At the HSE06 with spin-orbit coupling where it matters, averaged at 300 K, over all directions level, AlGe2Te (P-3m1) (carriers: both) shows a mean hole mass in HSE06 of 0.32 mₑ.
At the HSE06 with spin-orbit coupling where it matters, averaged at 300 K, over all directions level, rhombohedral AgBiSe2 (R-3m) shows a mean hole mass in HSE06 of 0.24 mₑ.
At the HSE06 with spin-orbit coupling where it matters, averaged at 300 K, over all directions level, Cd2Sn2Sb3As (No. 5) shows a mean hole mass in HSE06 of 0.27 mₑ.
According to HSE06 with spin-orbit coupling where it matters, averaged at 300 K, Mg2HgTe3 (No. 156) (carriers: both) has a mean hole mass in HSE06 of 0.30 mₑ.